Computed values

Within r2SCAN meta-GGA, an O atom (bonded to 3 Ga; 2.94 Å from the defect) at an O vacancy holding one H (charge -1; as H on metal; the missing O was bonded to 3 Ga; nearest metals Ga at 1.5 Å, Ga at 1.7 Å, Ga at 2.2 Å, Ga at 2.9 Å and Ga at 3.4 Å) in amorphous Ga2O3 (remark: such values missed their lab check; a learned potential made the glass; metals trap two of the electrons, and in HSE06 such forms are almost never as stable as charge +1; includes a lasting rearrangement of the glass) is found to have a quadrupole coupling C_Q of ¹⁷O of 5.59 MHz and a field-gradient asymmetry η of 0.56.
An O atom (bonded to 2 In, 1 Ga and 1 Zn at 1.85 to 2.19 Å) in InGaZnO₄ with an amorphous structure (pristine structure from quench run 2) was studied in r2SCAN meta-GGA (remark: such values missed their lab check; a learned potential made the glass), where its quadrupole coupling C_Q of ¹⁷O equals -2.27 MHz and its field-gradient asymmetry η equals 0.14.
An O atom (bonded to 4 In at 2.13 to 2.41 Å) in amorphous In2O3 (defect-free, quenched sample 4) was studied in HSE06 on r2SCAN geometries (remark: such values missed their lab check; a learned potential made the glass), where its quadrupole coupling C_Q of ¹⁷O equals -1.21 MHz.
An O atom (bonded to 1 In and 2 Zn; 3.40 Å from the defect) at an O vacancy holding one H (charge +1; as H on metal; the missing O was bonded to 2 In and 2 Zn; nearest metals Zn at 2.0 Å, Zn at 2.1 Å, In at 2.1 Å, In at 2.4 Å and Zn at 3.4 Å) in amorphous In-Zn oxide (In:Zn = 1:2) was studied in HSE06 on r2SCAN geometries (remark: such values missed their lab check; a learned potential made the glass), where its quadrupole coupling C_Q of ¹⁷O equals 5.16 MHz.
Within LAK on r2SCAN geometries, an O atom (bonded to 2 In, 1 Ga and 1 Zn; to 1 In, 1 Ga and 1 Zn without the defect; 2.42 Å from the defect) at an O vacancy holding one H (charge +1; as H on metal; the missing O was bonded to 1 In, 2 Ga and 1 Zn; nearest metals Zn at 1.9 Å, In at 2.0 Å, Ga at 2.4 Å, Ga at 2.9 Å and Ga at 3.2 Å) in amorphous indium gallium zinc oxide with an atomic ratio of In:Ga:Zn = 1:2:1 (remark: such values missed their lab check; a learned potential made the glass; includes a lasting rearrangement of the glass) is found to have a quadrupole coupling C_Q of ¹⁷O of -2.60 MHz.
Within HSE06 on r2SCAN geometries, an O atom (bonded to 1 In and 3 Zn; 2.61 Å from the defect) at interstitial H (charge -1; as a hydroxyl; nearest metals Zn at 2.2 Å, Zn at 2.4 Å, Zn at 2.4 Å, Ga at 2.6 Å and In at 2.9 Å) in amorphous indium gallium zinc oxide with an atomic ratio of In:Ga:Zn = 1:1:4 (remark: such values missed their lab check; a learned potential made the glass; it may ionize in a larger cell; metals trap two of the electrons, and in HSE06 such forms are almost never as stable as charge +1) is found to have a quadrupole coupling C_Q of ¹⁷O of -1.69 MHz.
Within r2SCAN meta-GGA, an O atom (bonded to 1 In and 3 Zn at 1.93 to 2.26 Å) in amorphous In-Zn oxide (In:Zn = 1:3) (defect-free, quenched sample 3) (remark: such values missed their lab check; a learned potential made the glass) is found to have a quadrupole coupling C_Q of ¹⁷O of -2.21 MHz and a field-gradient asymmetry η of 0.16.
Within HSE06 on r2SCAN geometries, an O atom (bonded to 1 Ga and 2 Zn at 1.81 to 1.93 Å) in amorphous indium gallium zinc oxide with an atomic ratio of In:Ga:Zn = 2:1:2 (pristine structure from quench run 2) (remark: such values missed their lab check; a learned potential made the glass) is found to have a quadrupole coupling C_Q of ¹⁷O of 4.77 MHz.
Within HSE06 on r2SCAN geometries, an O atom (bonded to 1 In, 1 Ga and 1 Zn; 3.24 Å from the defect) at an O vacancy (charge +2; the missing O was bonded to 1 In and 2 Ga; nearest metals Ga at 2.3 Å, In at 2.3 Å, Ga at 2.8 Å, Ga at 3.2 Å and Ga at 3.2 Å) in amorphous indium gallium zinc oxide with an atomic ratio of In:Ga:Zn = 1:3:2 (remark: such values missed their lab check; a learned potential made the glass) is found to have a quadrupole coupling C_Q of ¹⁷O of 6.39 MHz.
An O atom (neighbours Zn at 1.91 Å (which has 3 O), Zn at 2.00 Å (5 O), Zn at 2.01 Å (3 O), Zn at 2.14 Å (4 O); 2.72 Å from the defect) at an O vacancy holding two H (charge 0; as two H on metals; the missing O was bonded to 1 In, 1 Ga and 2 Zn; nearest metals Ga at 1.8 Å, Zn at 1.8 Å, Zn at 2.5 Å, In at 2.9 Å and Zn at 3.5 Å) in amorphous In-Ga-Zn oxide (In:Ga:Zn = 1:3:6) was studied in r2SCAN meta-GGA (remark: such values missed their lab check; a learned potential made the glass; includes a lasting rearrangement of the glass), where its quadrupole coupling C_Q of ¹⁷O equals -2.96 MHz and its field-gradient asymmetry η equals 0.37.
Within HSE06 on r2SCAN geometries, an O atom (bonded to 2 In and 1 Ga; to 3 In and 1 Ga without the defect; 2.61 Å from the defect) at interstitial H (charge -1; as H on metal; nearest metals Zn at 1.7 Å, In at 2.1 Å, Ga at 2.2 Å, In at 3.2 Å and In at 3.7 Å) in amorphous indium gallium zinc oxide with an atomic ratio of In:Ga:Zn = 4:1:1 (remark: such values missed their lab check; a learned potential made the glass; usually not the lowest form at this charge; includes a lasting rearrangement of the glass; the sign means little, as η is near 1) is found to have a quadrupole coupling C_Q of ¹⁷O of 4.81 MHz.
An O atom (bonded to 1 In, 1 Ga and 1 Zn; 3.86 Å from the defect) at interstitial H (charge +1; as a hydroxyl; nearest metals Ga at 2.4 Å, Zn at 2.5 Å, Ga at 3.2 Å, In at 3.3 Å and In at 3.6 Å) in amorphous indium gallium zinc oxide with an atomic ratio of In:Ga:Zn = 1:1:2 was studied in LAK on r2SCAN geometries (remark: such values missed their lab check; a learned potential made the glass), where its quadrupole coupling C_Q of ¹⁷O equals 4.67 MHz.
An O atom (bonded to 1 In and 2 Ga at 1.87 to 2.24 Å) in amorphous In-Ga-O with In:Ga = 2:1 (pristine structure from quench run 1) was studied in LAK on r2SCAN geometries (remark: such values missed their lab check; a learned potential made the glass), where its quadrupole coupling C_Q of ¹⁷O equals 2.45 MHz.
Within HSE06 on r2SCAN geometries, an O atom (bonded to 2 In and 1 Ga; 2.67 Å from the defect) at an O vacancy holding one H (charge -1; as H on metal; the missing O was bonded to 2 In and 2 Ga; nearest metals Ga at 2.0 Å, In at 2.2 Å, In at 2.4 Å, Ga at 2.5 Å and Ga at 3.3 Å) in amorphous In-Ga oxide (In:Ga = 3:1) (remark: such values missed their lab check; a learned potential made the glass; it may ionize in a larger cell; metals trap two of the electrons, and in HSE06 such forms are almost never as stable as charge +1; includes a lasting rearrangement of the glass) is found to have a quadrupole coupling C_Q of ¹⁷O of 4.59 MHz.
Within LAK on r2SCAN geometries, an O atom (bonded to 3 In and 1 Ga; 3.70 Å from the defect) at interstitial H (charge +1; as a hydroxyl; nearest metals In at 2.5 Å, In at 2.6 Å, In at 2.8 Å, In at 2.9 Å and In at 2.9 Å) in amorphous indium gallium zinc oxide with an atomic ratio of In:Ga:Zn = 10:1:1 (remark: such values missed their lab check; a learned potential made the glass; the structure isn't a minimum in HSE06; includes a lasting rearrangement of the glass) is found to have a quadrupole coupling C_Q of ¹⁷O of -3.56 MHz.
Within r2SCAN meta-GGA, an O atom (bonded to 2 In and 1 Ga at 1.83 to 2.22 Å) in amorphous indium gallium zinc oxide with an atomic ratio of In:Ga:Zn = 2:2:1 (pristine structure from quench run 3) (remark: such values missed their lab check; a learned potential made the glass) is found to have a quadrupole coupling C_Q of ¹⁷O of 3.86 MHz and a field-gradient asymmetry η of 0.42.
An O atom (bonded to 3 In and 1 Ga; 2.66 Å from the defect) at interstitial H (charge +1; as a hydroxyl; nearest metals Ga at 2.4 Å, In at 2.7 Å, Ga at 2.8 Å, In at 2.9 Å and In at 3.1 Å) in amorphous In-Ga-O with In:Ga = 1:1 was studied in HSE06 on r2SCAN geometries (remark: such values missed their lab check; a learned potential made the glass; includes a lasting rearrangement of the glass), where its quadrupole coupling C_Q of ¹⁷O equals 1.77 MHz.
Within HSE06 on r2SCAN geometries, an O atom (bonded to 4 In; 3.58 Å from the defect) at an O vacancy holding one H (charge -1; as H on metal; the missing O was bonded to 4 In; nearest metals In at 1.9 Å, In at 2.1 Å, In at 2.3 Å, In at 2.6 Å and Zn at 3.1 Å) in amorphous In-Zn-O with In:Zn = 1:1 (remark: such values missed their lab check; a learned potential made the glass; it may ionize in a larger cell; metals trap two of the electrons, and in HSE06 such forms are almost never as stable as charge +1) is found to have a quadrupole coupling C_Q of ¹⁷O of 3.45 MHz.
An O atom (bonded to 2 In and 2 Zn at 1.98 to 2.23 Å) in amorphous indium gallium zinc oxide with an atomic ratio of In:Ga:Zn = 4:2:3 (pristine structure from quench run 2) was studied in LAK on r2SCAN geometries (remark: such values missed their lab check; a learned potential made the glass), where its quadrupole coupling C_Q of ¹⁷O equals 3.34 MHz.
An O atom (bonded to 2 In, 1 Ga and 1 Zn; 3.47 Å from the defect) at interstitial H (charge +1; as a hydroxyl; nearest metals Ga at 2.6 Å, In at 2.6 Å, Ga at 2.7 Å, In at 2.8 Å and In at 3.0 Å) in amorphous indium gallium zinc oxide with an atomic ratio of In:Ga:Zn = 2:3:1 was studied in r2SCAN meta-GGA (remark: such values missed their lab check; a learned potential made the glass), where its quadrupole coupling C_Q of ¹⁷O equals -2.69 MHz and its field-gradient asymmetry η equals 0.89.
Within r2SCAN meta-GGA, an O atom (bonded to 3 In; to 3 In and 1 Zn without the defect; 2.67 Å from the defect) at interstitial H (charge -1; as H on metal; nearest metals In at 1.9 Å, In at 2.0 Å, In at 2.7 Å, In at 2.9 Å and In at 3.4 Å) in amorphous In-Zn oxide (In:Zn = 5:1) (remark: such values missed their lab check; a learned potential made the glass; usually not the lowest form at this charge; includes a lasting rearrangement of the glass; the sign means little, as η is near 1) is found to have a quadrupole coupling C_Q of ¹⁷O of 4.13 MHz and a field-gradient asymmetry η of 0.99.
Within r2SCAN meta-GGA, an O atom (neighbours In at 2.04 Å (which has 5 O), In at 2.07 Å (4 O), In at 2.25 Å (4 O); 3.54 Å from the defect) at an O vacancy (charge 0; the missing O was bonded to 2 In and 1 Ga; nearest metals In at 1.8 Å, In at 2.3 Å, Ga at 2.6 Å, Ga at 3.0 Å and Ga at 3.3 Å) in amorphous indium gallium zinc oxide with an atomic ratio of In:Ga:Zn = 3:2:1 (remark: such values missed their lab check; a learned potential made the glass; it may ionize in a larger cell) is found to have a quadrupole coupling C_Q of ¹⁷O of 5.84 MHz and a field-gradient asymmetry η of 0.54.
Within LAK on r2SCAN geometries, an O atom (bonded to 2 In and 1 Ga; 2.58 Å from the defect) at interstitial H (charge -1; as H on metal; nearest metals Ga at 1.8 Å, In at 2.1 Å, Zn at 2.6 Å, Zn at 2.7 Å and In at 3.0 Å) in amorphous indium gallium zinc oxide with an atomic ratio of In:Ga:Zn = 2:1:1 (remark: such values missed their lab check; a learned potential made the glass; usually not the lowest form at this charge) is found to have a quadrupole coupling C_Q of ¹⁷O of 3.85 MHz.
Within r2SCAN meta-GGA, an O atom (bonded to 2 Ga and 1 Zn; 3.95 Å from the defect) at interstitial H (charge +1; as a hydroxyl; nearest metals Ga at 2.5 Å, Ga at 2.5 Å, Zn at 2.5 Å, Zn at 2.5 Å and Ga at 2.6 Å) in amorphous Ga-Zn oxide (Ga:Zn = 5:1) (remark: such values missed their lab check; a learned potential made the glass; includes a lasting rearrangement of the glass) is found to have a quadrupole coupling C_Q of ¹⁷O of 5.39 MHz and a field-gradient asymmetry η of 0.39.
An O atom (bonded to 2 Ga and 1 Zn; to 2 Ga and 2 Zn without the defect; 3.73 Å from the defect) at interstitial H (charge -1; as a hydroxyl; nearest metals Zn at 2.2 Å, Ga at 2.3 Å, Zn at 2.5 Å, Zn at 2.6 Å and Zn at 2.7 Å) in amorphous Ga-Zn oxide (Ga:Zn = 1:5) was studied in r2SCAN meta-GGA (remark: such values missed their lab check; a learned potential made the glass; metals trap two of the electrons, and in HSE06 such forms are almost never as stable as charge +1; includes a lasting rearrangement of the glass), where its quadrupole coupling C_Q of ¹⁷O equals 4.25 MHz and its field-gradient asymmetry η equals 0.66.
An O atom (bonded to 2 Ga and 2 Zn; 3.00 Å from the defect) at an O vacancy (charge 0; the missing O was bonded to 2 Ga and 1 Zn; nearest metals Ga at 1.5 Å, Ga at 1.7 Å, Zn at 2.2 Å, Ga at 3.2 Å and Ga at 3.3 Å) in amorphous Ga-Zn-O with Ga:Zn = 2:1 was studied in HSE06 on r2SCAN geometries (remark: such values missed their lab check; a learned potential made the glass), where its quadrupole coupling C_Q of ¹⁷O equals -3.42 MHz.